DFT results

Mg2RuGa3 [#166]; r2SCAN; volume: 16 Å³ per atom
PdNiCuSi [I-4m2]; PBEsol; volume: 12 Å³ per atom
InAlGa3PAs4 [#8]; PET-OMAD-S (machine-learned potential); volume: 23 Å³ per atom
BaSr3Ga4Si4 [#187]; HSE06; volume: 25 Å³ per atom
KRb2F3 [#139]; PBEsol; volume: 29 Å³ per atom
Ti2InN [C2/m]; HSE06; volume: 14 Å³ per atom
MoTiSiGe3 [#5], under biaxial strain of -0.75% in the (010) plane; r2SCAN+SOC; volume: 15 Å³ per atom
Zn2Cd4SeTe5 [#156], under biaxial strain of +3% in the (0001) plane; Stillinger-Weber (force field); volume: 32 Å³ per atom